First-principles data

IrRh4Zr (space group P4/mmm); r²SCAN; shear modulus: 138 GPa; Young's modulus: 351 GPa
MgSr3As6O18I2 (space group R3); r2SCAN+rVV10; shear modulus: 34 GPa; Young's modulus: 85 GPa
GaInS3 (space group Cc); r²SCAN; shear modulus: 18 GPa; Young's modulus: 44 GPa
MnP-type palladium monosilicide (space group Pnma); r²SCAN; shear modulus: 67 GPa; Young's modulus: 176 GPa
pyrite-type iron diselenide; r²SCAN; shear modulus: 108 GPa; Young's modulus: 251 GPa
Cd5Se4S (space group P3m1); r2SCAN+rVV10; shear modulus: 14 GPa; Young's modulus: 39 GPa
Fe2NbLiP2 (space group Pmma); GGA-PBEsol; shear modulus: 92 GPa; Young's modulus: 234 GPa
PtPdY4 (space group Pmc21); r²SCAN; shear modulus: 22 GPa; Young's modulus: 61 GPa
AuPtLu (space group P-62m); r²SCAN; shear modulus: 26 GPa; Young's modulus: 74 GPa
Mn2BaGe4As3 (space group Amm2); r²SCAN; shear modulus: 26 GPa; Young's modulus: 67 GPa
MgSb2S4 (space group Pbam); r2SCAN+rVV10; shear modulus: 14 GPa; Young's modulus: 34 GPa
Al4FeZr (space group P4/mmm); r²SCAN; shear modulus: 83 GPa; Young's modulus: 202 GPa
Y3HfO(OH)11 (space group P1); r2SCAN+rVV10; shear modulus: 35 GPa; Young's modulus: 93 GPa
Tm2Te (space group P63/mmc); GGA-PBEsol; shear modulus: 37.1 GPa; Young's modulus: 92 GPa
Ga2Ti5N3 (space group R-3m); r²SCAN; shear modulus: 123 GPa; Young's modulus: 301 GPa
Be8SiB4 (space group R3m); r²SCAN; shear modulus: 166 GPa; Young's modulus: 369 GPa
W4Ta36KTe10 (space group I4/m), NSP calculation; r²SCAN; shear modulus: 25.3 GPa; Young's modulus: 63.2 GPa
MnVLu2C3 (space group Cm); GGA-PBEsol; shear modulus: 111 GPa; Young's modulus: 273 GPa
MgB2C2 (space group Cmce); r2SCAN+rVV10; shear modulus: 113 GPa; Young's modulus: 276 GPa
Fe4PS7 (space group R3); r²SCAN; shear modulus: 134 GPa; Young's modulus: 309 GPa
h-YMO (space group P63cm); r2SCAN+U; shear modulus: 77 GPa; Young's modulus: 200 GPa
Ni3SiO5 (space group R-3); r2SCAN+U; shear modulus: 51 GPa; Young's modulus: 133 GPa
Be4LiN3 (space group Cmcm); r²SCAN; shear modulus: 87 GPa; Young's modulus: 220 GPa
TeSeO4 (space group Pmc21); r2SCAN+rVV10; shear modulus: 14 GPa; Young's modulus: 36 GPa